First-principles data

RuIrF6 [P312], Ru-99 Moessbauer spectrometry
functional: r2SCAN
isomer shift against Ru metal (Ru): -0.83 mm/s
quadrupole coupling (Ru): 1.39 mm/s
field gradient Vzz (Ru): 18.0 ×10²¹ V/m²
field gradient's asymmetry (Ru): 0.00

Lu3Cu4Si4 [Immm]
functional: r2SCAN
interband ε2 (0.5 eV): 41
interband ε2 (0.75 eV): 20
interband ε2 (1 eV): 17
interband ε2 (1.25 eV): 15
interband ε2 (1.5 eV): 15
interband ε2 (2 eV): 21

LiCuCdF6 [P-31c]
functional: r2SCAN
energy above hull: 0.0 meV/atom
cohesive energy: 3.62 eV/atom
density: 4.70 g/cm³

FrCr(SeO4)2 [R-3]
functional: r²SCAN+U
volume: 16.8 Å³/atom

BaSrCu2 [P-6m2]
functional: r²SCAN+rVV10
interband ε2 (3 eV): 5.2
interband ε2 (5 eV): 2.3

Ba8SbP3I4 [R-3m]
functional: r²SCAN+rVV10
mean Bader charge (Ba): 1.36 e
mean Bader charge (Sb): -1.81 e
mean Bader charge (P): -1.91 e
mean Bader charge (I): -0.82 e

CaNiRh2C [P4/mmm]
functional: r2SCAN
mean Bader basin volume (Ca): 11.2 Å³
mean Bader basin volume (Ni): 12.6 Å³
mean Bader basin volume (Rh): 17.4 Å³
mean Bader basin volume (C): 8.2 Å³

YMgZr2N [P4/mmm]
functional: r2SCAN
field gradient Vzz (Y): -9.62 ×10²¹ V/m²
field gradient's asymmetry (Y): 0.00
field gradient Vzz (Mg): -0.03 ×10²¹ V/m²
field gradient Vzz (Zr): -16.7 ×10²¹ V/m²
field gradient's asymmetry (Zr): 0.42
quadrupole coupling size (Zr): 70.9 MHz

Pd3Au3InAl2 [P-62m]
functional: r2SCAN
electrons per atom (filled shells, Pd 4d): 9.4
band centre from the Fermi level (filled shells, Pd 4d): -2.93 eV
electrons per atom (filled shells, Au 5d): 9.6
band centre from the Fermi level (filled shells, Au 5d): -5.23 eV
electrons per atom (filled shells, In 5s): 1.2
band centre from the Fermi level (filled shells, In 5s): -6.49 eV

Mn6Si2B [P-62m]
functional: r2SCAN
site moments (Si): -0.18 μB
site moments (B): -0.28 μB

CaNiAs2 [I-4m2]
functional: r2SCAN
field gradient Vzz (Ca): 0.03 ×10²¹ V/m²
field gradient Vzz (Ni): 0.68 ×10²¹ V/m²
field gradient's asymmetry (Ni): 0.00
quadrupole coupling size (Ni): 2.66 MHz
highest NQR line (Ni): 1.33 MHz
field gradient Vzz (As): 15.7 ×10²¹ V/m²

CsSrTaS4 [P21/m]
functional: r²SCAN+rVV10
field gradient Vzz (Cs): 3.97 ×10²¹ V/m²
field gradient's asymmetry (Cs): 0.51
quadrupole coupling size (Cs): 0.329 MHz
highest NQR line (Cs): 0.069 MHz
field gradient Vzz (Sr): 4.04 ×10²¹ V/m²
field gradient's asymmetry (Sr): 0.42

Fr2LaInBr6 [Fm-3m]
functional: r²SCAN+rVV10
electron density of states mass: 24 m_e
effective density of conduction states at 300 K: 3e+21 per cm³
distance to the next conduction band: 0.01 eV
hole mass: 0.54 m_e
hole density of states mass: 1.3 m_e
effective density of valence states at 300 K: 3.6e+19 per cm³

Fr2Gd4Cu4S9 [C2/m]
functional: r2SCAN
volume: 23.6 Å³/atom

Y4As3S [I4/mmm]
functional: r2SCAN
interband ε2 (3 eV): 8.0
interband ε2 (5 eV): 8.6

La2Pd3Ga4Ge [P-4m2]
functional: r2SCAN
colour CIELAB (L*): 80
colour CIELAB (a*): 0.00
colour CIELAB (b*): 4
colour CIELAB (C*): 4

ScMgAg4 [C2/m]
functional: r2SCAN
mean Bader charge (Sc): 1.58 e
mean Bader charge (Mg): 1.57 e
mean Bader charge (Ag): -0.79 e

TlMgBr2Cl [P4/mmm]
functional: r²SCAN+rVV10 shifted to the HSE06 gap
onset of direct absorption at 1 per μm: 4.54 eV
calculated onset above band gap: 0.17 eV
onset of direct absorption at 10 per μm: 5.15 eV
direct absorption at 589 nm: 0.00 per μm
efficiency of an ideal solar cell 0.5 μm thick by direct absorption: 0.0 %

Mg2Ir5SiB2 [P4/mbm]
functional: r2SCAN
plasma frequency: 3.92 eV
rms Fermi velocity: 7.84 ×10⁵ m/s
resistivity times mean free path: 26.7 ×10⁻¹⁶ Ω m²
lowest plasma frequency: 3.20 eV
highest plasma frequency: 5.05 eV
resistivity times mean free path along best axis: 16.7 ×10⁻¹⁶ Ω m²

Cu2(HF)2(HF2)F2 [C2/c]
functional: r2SCAN
net magnetic moment: 0.09 μB/atom

Fe3Pt4Ag [P4/mmm]
functional: r2SCAN
states at Fermi level with spin-orbit coupling: 0.60 per eV per atom

CuCoO3 [R-3]
functional: r²SCAN+U
elastic constant (C15): 1.2 GPa

C12H12Br2CuN2 [C2/c]
functional: r²SCAN+rVV10
magnetisation: 0.039 T

Mg5Pt6Ag [Immm]
functional: r2SCAN
unscreened plasma energy of free electrons: 6.53 eV
least unscreened plasma energy over polarisations: 6.34 eV
plasmonic quality −ε1/ε2 at 633 nm: 0.38
sunlight absorbed by an opaque piece: 33 %
daylight through a 10 nm film: 27 %
width of hyperbolic range: 0.00 eV